First-principles data

Within r2SCAN+rVV10, a (101) slab of Mg₃TeSe₂ (Cc) (top layer Mg, then MgTeSe₂, from the bulk band edges) is found to have a conduction band minimum below the vacuum level of 3.28 eV. A (10-1) slab of BiSbTe₃ (P2₁/m) (top layer Te, then Te and Sb, from the bulk band edges) was studied in DFT-HSE06, where its conduction band minimum below the vacuum level equals 4.33 eV. The (101) surface of CaNiP2O7 (P-1) (ending in O over Ni, from the bulk band edges) was studied in DFT-HSE06, where its conduction band minimum below the vacuum level equals 3.24 eV. The (100) surface of PbS3 (P21/m) (ending in Pb over S, from the bulk band edges) was studied in DFT-HSE06, where its conduction band minimum below the vacuum level equals 4.31 eV. A (100) slab of AlBa₃O₄F (Pnma) (top layer O, then Ba, from the bulk band edges) was studied in DFT-HSE06, where its conduction band minimum below the vacuum level equals -0.31 eV. A (10-11) slab of CsPbCO₃F (P-6m2) (top layer 2 O, then C, from the bulk band edges) was studied in DFT-r2SCAN, where its conduction band minimum below the vacuum level equals 1.60 eV. A (100) slab of MnBaSbF (P4/nmm) (top layer MnBaSbF, then MnBaSbF, from the bulk band edges) was studied in r2SCAN+rVV10, where its conduction band minimum below the vacuum level equals 2.49 eV. A (210) slab of ordered Cd₀.₁₂₅Zn₀.₈₇₅Se (F-43m) (top layer Se (out of 3 Se), then Se, from the bulk band edges) was studied in DFT-HSE06, where its conduction band minimum below the vacuum level equals 4.52 eV. A (110) slab of SnMn₂Sr₂O₈ (C2/m) (top layer O, then O and Sr, from the bulk band edges) was studied in r2SCAN+U, where its conduction band minimum below the vacuum level equals 3.24 eV. A (0001) slab of Ru₂CaO₆ (P-31m) (top layer a half layer of Ca, then 3 O, from the bulk band edges) was studied in DFT-r2SCAN, where its conduction band minimum below the vacuum level equals 5.54 eV. A (110) slab of M-Nb₂O₅ (top layer 4 O, then 3 O, from the bulk band edges) was studied in DFT-r2SCAN, where its conduction band minimum below the vacuum level equals 4.47 eV. In experiments on Nb2O5 (phase not stated), the electron affinity is 4.33 eV. Within DFT-HSE06, the (001) surface of Hg2SnS2Br2 (P21/c) (ending in S over Hg, Hg (out of HgBr2) and S, from the bulk band edges) is found to have a conduction band minimum below the vacuum level of 3.63 eV. Within DFT-r2SCAN, the (20-1) surface of La4CuO7 (C2/m) (ending in O over La, from the bulk band edges) is found to have a conduction band minimum below the vacuum level of 3.01 eV. The (11-1) surface of RbSbO2 (C2/c) (ending in O over Sb, from the bulk band edges) was studied in DFT-HSE06, where its conduction band minimum below the vacuum level equals 2.30 eV. Within DFT-HSE06, a (100) slab of ScSr₃Sb₃ (P2₁/c) (top layer SrSb, then Sr, from the bulk band edges) is found to have a conduction band minimum below the vacuum level of 2.60 eV. A (100) slab of MnSiO₃ (P2₁/c) (top layer a half layer of Mn, then 2 O, O and Si, from the bulk band edges) was studied in r2SCAN+U, where its conduction band minimum below the vacuum level equals 0.88 eV. The (100) surface of NaPTeO5 (P-1) (ending in TeO2 over O, from the bulk band edges) was studied in DFT-r2SCAN, where its conduction band minimum below the vacuum level equals 2.18 eV. The (210) surface of BaAl2Te4 (P4/nbm) (ending in BaTe (out of BaAl2Te2) over Te, Al2Te (out of BaAl2Te2) and Te, from the bulk band edges) was studied in r2SCAN+rVV10, where its conduction band minimum below the vacuum level equals 2.60 eV. Within DFT-HSE06, a (20-1) slab of C₁₄H₁₆Ag₂F₆N₆O₈S₂ (C2/m) (top layer F, then C, 2 F, 2 O, S, 2 H, OH, O, H, 2 H, CH₂ and 3 C, from the bulk band edges) is found to have a conduction band minimum below the vacuum level of 3.84 eV. Within DFT-r2SCAN, the (100) surface of BaLa2PdO5 (P4/mbm) (ending in La over 2 O, from the bulk band edges) is found to have a conduction band minimum below the vacuum level of -0.89 eV. Within r2SCAN+rVV10, a (001) slab of InSbS₃ (Pnma) (top layer S, then Sb, from the bulk band edges) is found to have a conduction band minimum below the vacuum level of 4.57 eV. Within r2SCAN+rVV10, a (10-17) slab of GeAs₂Se₄ (R-3m) (top layer Se, then GeAs₂Se₂, from the bulk band edges) is found to have a conduction band minimum below the vacuum level of 4.23 eV. A (011) slab of GaLaSrS₄ (P2₁/m) (top layer S, then Sr, from the bulk band edges) was studied in r2SCAN+rVV10, where its conduction band minimum below the vacuum level equals 3.13 eV. A (0001) slab of CdI2-type NiO₂ (top layer O, then Ni, from the bulk band edges) was studied in r2SCAN+U+rVV10, where its conduction band minimum below the vacuum level equals 7.24 eV.